Q: What does r2SCAN give for a Ga atom (bonded to 5 O; to 4 O without the defect; 3.22 Å from the defect) at interstitial H (charge -1; as H on metal; nearest metals In at 1.8 Å, Ga at 1.9 Å, In at 2.5 Å, Zn at 2.6 Å and In at 3.2 Å) in amorphous In-Ga-Zn oxide (In:Ga:Zn = 2:3:1) (remark: not checked against measurements; a learned potential made the glass; usually not the lowest form at this charge; without the cell's charged background, about 0.2 eV higher per unit of positive charge; with the core hole its sign may differ)?
A: The initial-state gallium 1s core-electron binding energy minus its mean value in the film without defects is 0.04 eV and the defect-induced initial-state shift in the Ga 1s binding energy of the same atom is -0.07 eV.

Task: estimate the r2SCAN result for a Ga atom (bonded to 5 O; to 6 O without the defect; 3.89 Å from the defect) at an O vacancy (charge +2; the missing O was bonded to 3 Ga; nearest metals Ga at 1.7 Å, Ga at 2.4 Å, Ga at 2.7 Å, Ga at 2.9 Å and Ga at 3.2 Å) in amorphous Ga-Zn oxide (Ga:Zn = 5:1) (remark: not checked against measurements; a learned potential made the glass; without the cell's charged background, about 0.2 eV higher per unit of positive charge; with the core hole its sign may differ).
Answer: initial-state gallium 1s core-electron binding energy minus its mean value in the film without defects -0.37 eV and defect-induced initial-state shift in the Ga 1s binding energy of the same atom 0.22 eV